Simulation summary

r2SCAN+U, Reuss's bound at 300 K run on NaO3 (Imm2) finished: Reuss bulk modulus at 300 K by r2SCAN+U = 21.5 GPa
r2SCAN+U, Reuss's bound at 300 K run on NiMg3O4 (Pm-3m) finished: Reuss bulk modulus at 300 K by r2SCAN+U = 168.6 GPa
r2SCAN+U, Reuss's bound at 300 K run on Sr10Fe10O29 (Pmmm) finished: Reuss bulk modulus at 300 K by r2SCAN+U = 140.7 GPa
r2SCAN+U, Reuss's bound at 300 K run on Gd3CuO6 (P-1) finished: Reuss bulk modulus at 300 K by r2SCAN+U = 132.5 GPa
r2SCAN+U, Reuss's bound at 300 K run on Cr4SiSe8 (F-43m) finished: Reuss bulk modulus at 300 K by r2SCAN+U = 51.6 GPa
r2SCAN+U, Reuss's bound at 300 K run on ordered inverse spinel TiMn2O4 finished: Reuss bulk modulus at 300 K by r2SCAN+U = 149.8 GPa
r2SCAN+U, Reuss's bound at 300 K run on NiAsO3 (P1) finished: Reuss bulk modulus at 300 K by r2SCAN+U = 84.9 GPa
r2SCAN+U, Reuss's bound at 300 K run on Cr2Mn3Ge3O12 (Ia-3d) finished: Reuss bulk modulus at 300 K by r2SCAN+U = 143.2 GPa